DFT results

crystal	system	functional	remark	result
Al(EtCp)(CH3) adsorbed on Al-terminated RuAl(100)	-	rev-vdW-DF2	-	q_ads (Bader) -1.04 e; Δφ on adsorption at 1.07 nm² per adsorbate -0.04 eV; highest unscaled harmonic adsorbate frequency ω_max 3072 1/cm
N(CH3)2* on W(110)	lateral cell area: 1.14 nm²	rev-vdW-DF2	lies above a mixture of thinner and denser layers in rev-vdW-DF2	average formation energy per adsorbate at a coverage of 4.4 nm⁻², relative to gas-phase CH4, NH3 and H2 0.76 eV
the reaction Si(CH3)2(CHCH2)* → Si(CH3)(CHCH2)* + CH3* on Al-terminated θ-CuAl2(001)	-	RPBE//rev-vdW-DF2	not checked against measurements	reaction energy with each species adsorbed separately -0.12 eV
gaseous ZnI2	name: zinc diiodide	r²SCAN-D4//ωB97X-D3(BJ)	not checked against measurements	adiabatic ionization energy 9.30 eV; adiabatic electron affinity (AEA) 1.44 eV
4L-WSe2 with an AbA–BcB–CaC–AbA stacking sequence	stacking listed bottom to top, anions in uppercase	HSE06 on r²SCAN+rVV10 geometries	not checked against measurements	average electrostatic potential at the atoms of layer 2 relative to those of layer 1 (layers numbered from the bottom) -36.8 mV; average electrostatic potential at the atoms of layer 3 relative to those of layer 2 (layers numbered from the bottom) -45.4 mV; average electrostatic potential at the atoms of layer 4 relative to those of layer 3 (layers numbered from the bottom) -51.7 mV
solid Sn(C10H21N2)(hmds) (C10H21N2 has SMILES CC(C)(C)N=CC[N-]C(C)(C)C)	type: molecular crystal, space group: P-1, Z (primitive): 2, model: ordered (actual crystal disordered)	r²SCAN+rVV10//rev-vdW-DF2	the same calculation in rev-vdW-DF2 missed its lab check on differences between like compounds	vibrationless sublimation energy Δ_subE at 0 K 135.5 kJ mol⁻¹; enthalpy of sublimation at 298 K, estimated as the static sublimation energy minus 2RT 130.5 kJ mol⁻¹
pristine cobalt (0001) substrate	surface Co atom (bonded to 9 Co, and to N and 3 Si of the adsorbate; level with the adsorbate-free surface's top heavy atom) beside reacted trisilylamine (split into H8NSi3 (on Co) and H (on Co)), adsorption density 1.19 nm⁻²	r²SCAN on r²SCAN+rVV10 geometries	other products may be lower	ground-state partial charge on Co from Bader analysis 0.14 e; Co Bader charge (core-hole state, incl. hole charge) 0.03 e; spin magnetic moment localised on the cobalt site in the ground state (GS) 1.82 Bohr magnetons; site-resolved Co spin moment after core-hole creation 0.53 Bohr magnetons
tetragonal (P4mm) BaTiO3(001) sandwiched between IrO2-terminated SrIrO3(001) electrodes under short-circuit conditions	17-cation-layer film, BaO termination, SrIrO3 (cubic perovskite) strained to the film lattice, abrupt monodomain model	HSE06 band edges on the r²SCAN+rVV10 line-up	this method missed its lab check; a band edge is near the Fermi level in r2SCAN+rVV10, so carriers may spill into the film	electron injection barrier at the electrode from which the polarization points away 1.37 eV; electron Schottky barrier height with polarization pointing toward the interface 0.58 eV; hole SBH at the interface on the tail side of the polarization vector 1.93 eV; hole injection barrier at the electrode to which the polarization points 2.72 eV
gas-phase reaction AuMe(thf) → AuMe + THF	thf: tetrahydrofuran	a collision-limit estimate on CCSD(T)//PBE0-D3(BJ)	not checked against measurements	log10(k∞,max/s⁻¹) at 200 °C 8.0; log10(k∞,max/s⁻¹) at 300 °C 9.7; log10(k∞,max/s⁻¹) at 400 °C 10.8
SiCH3 on the Si-terminated tetragonal MoSi2(112) surface at an initial O coverage of 14.5 atoms/nm²	lateral cell area: 1.24 nm²	rev-vdW-DF2	the surface itself rearranges; the layer rearranges into a higher form than its reference, and a lower one may exist; the layer has a lower arrangement that the search missed; may include a further rebuilding of the surface	shortest bond from adsorbate Si to surface Si 2.38 Å; d(Si_ads–Mo_surf), shortest 2.63 Å; longest C-H bond length in the adsorbate 1.10 Å; adsorbate C–Si bond length 1.92 Å
monoclinic HfO2	F(O) defect, O site with CN = 3, q = +1, excl. free-carrier scattering, direction-averaged	HSE06 (partly with r²SCAN force constants) + T-matrix and Boltzmann transport	the same calculation in r2SCAN missed its lab check on dopants that give free carriers; the defect's scattering is probably a little low; the host's anharmonic force constants fit less well than usual	κ_lat(300 K) at a defect concentration of 1×10¹⁷ cm⁻³ 13.1 W/m-K; lattice component of the thermal conductivity at 300 K with 1 × 10¹⁸ defects per cm³ 13.0 W/m-K; κ_lat(300 K) at a defect concentration of 1×10¹⁹ cm⁻³ 13.0 W/m-K; k_ph (300 K, defect conc. 1e20 cm⁻³) 12.5 W/m-K; κ_L at 300 K with 1 × 10²¹ defects/cm³ 9.94 W/m-K
amorphous InGaZnO4 (cooled at 270 K/ps)	In atom (bonded to 6 O; 3.34 Å from the defect) at an O vacancy (charge 0; the missing O was bonded to 1 In and 2 Ga; nearest metals Ga at 1.4 Å, Ga at 1.5 Å, In at 2.3 Å, In at 3.3 Å and In at 3.7 Å)	r2SCAN meta-GGA	not checked against measurements; a learned potential made the glass; includes a lasting rearrangement of the glass; with the core hole its sign may differ	initial-state In 1s core-level binding energy shift relative to the In average in the defect-free film -0.33 eV; initial-state contribution to the In 1s binding energy shift, referenced to the same atom with no defect present -0.05 eV